formula  symmetry  case  theory  remark  result
Ga₂Ge₂Te₅  P3̄m1, #164  under an applied pressure of 3 GPa  LDA  -  N(E_F) 0.389 states/eV per atom
InBi  Pmmn  -3% biaxial strain in the (001) plane, other dimensions held  GGA-PBEsol  -  N(E_F) 0.427 states/eV per atom; mean in-plane stress σ_∥ (positive = tensile) -4.420 GPa
O₅RuW  Amm2, #38  biaxially strained by +0.75% in the (100) plane  GGA-PBEsol  -  N(E_F) 0.231 states/eV per atom; E_strain 2.320 meV atom⁻¹; mean in-plane stress σ_∥ (positive = tensile) 3.835 GPa
IMg₂Sb  P6̄m2, #187  under an applied pressure of 0.5 GPa  PBEsol+SOC  -  N(E_F) 0.097 states/eV per atom
S₂Ta  -  sheet  GGA-PBEsol  -  N(E_F) 0.471 states/eV per atom; average two-dimensional elastic modulus E_2D 101.5 N/m
BGa₆Si₂  P6̄2m, #189  -  GGA-PBEsol  doubtful  N(E_F) 0.422 states/eV per atom
ordered Ba₀.₅Sr₀.₅TaO₃  P4/mmm, #123  uniaxial strain ∥ [100]: +1.6%, transverse dimensions constant  GGA-PBE  doubtful: the k-mesh, or the interpolation on it, may be too coarse  N(E_F) 0.248 states/eV per atom
AsAuNTl  R3m, #160  under an applied pressure of 3 GPa  GGA-PBEsol  -  N(E_F) 0.486 states/eV per atom; Fermi-surface average of v_F 6.702 10⁵ m/s
ordered AlP₀.₅Sb₀.₅  R3̄m, #166  -  LDA  -  N(E_F) 0.363 states/eV per atom
HfN  P63/mmc  -0.5% biaxial strain in the (0001) plane  r²SCAN  -  N(E_F) 0.269 states/eV per atom
HfN₂V  P3̄m1, #164  -  r²SCAN  -  N(E_F) 0.358 states/eV per atom; Fermi-surface average of v_F 3.926 10⁵ m/s; degree of spin polarisation around E_F 44.74 %; maximum atom-resolved spin moment 1.458 μ_B
CGePb₂  R3m, #160  -  LDA  -  N(E_F) 0.259 states/eV per atom
AuSi₄  Ccce, #68  -  GGA-PBE  -  N(E_F) 0.403 states/eV per atom
Se₄VY  P6̄m2, #187  -  PBE+D3(BJ)  doubtful  N(E_F) 0.771 states/eV per atom
CoNi₂Si₆  Immm, #71  biaxially strained by +1.5% in the (001) plane  GGA-PBEsol  -  N(E_F) 0.154 states/eV per atom; E_strain 5.458 meV atom⁻¹; mean in-plane stress σ_∥ (positive = tensile) 4.515 GPa
Ga₃N₄Y  Cmmm, #65  in the YSc₃N₄ lattice  r²SCAN  -  N(E_F) 0.074 states/eV per atom
ordered Zr₀.₅Ti₀.₅Se₂  -  sheet  LDA  -  N(E_F) 0.141 states/eV per atom
HfS₂Se₂Sn  P2/m, #10  biaxially strained by +1% in the (100) plane  LAK  -  N(E_F) 0.027 states/eV per atom
Ag₂AuIn  P3m1, #156  biaxially strained by -2.4% in the (112̄0) plane  GGA-PBE  doubtful  N(E_F) 0.283 states/eV per atom; Fermi-surface average of v_F 9.489 10⁵ m/s; E_strain 2.612 meV atom⁻¹
Al₄C₂Ge  R3m, #160  under an applied pressure of 6 GPa  LDA  doubtful: the k-mesh, or the interpolation on it, may be too coarse  N(E_F) 0.270 states/eV per atom
ordered W₀.₅Mo₀.₅Ge₀.₅Si₁.₅  P4mm, #99  -  LDA  -  N(E_F) 0.111 states/eV per atom
CoNiGeSi  P21  -1.5% biaxial strain in the (100) plane, other dimensions held  LDA  -  N(E_F) 0.430 states/eV per atom; E_strain 7.555 meV atom⁻¹; mean in-plane stress σ_∥ (positive = tensile) -7.544 GPa
AgTi₃  Pm3̄m, #221  -  GGA-PBE  -  N(E_F) 2.330 states/eV per atom; Fermi-surface average of v_F 1.433 10⁵ m/s; polycrystalline shear modulus in the Voigt-Reuss-Hill approximation 28.38 GPa; Young's modulus E in the Hill approximation 78.69 GPa; elastic modulus C11 146.6 GPa; elastic modulus C12 99.61 GPa
S₂Ti  Fm3̄m, #225  under an applied pressure of 4 GPa  GGA-PBE  -  N(E_F) 1.222 states/eV per atom; Fermi-surface average of v_F 2.275 10⁵ m/s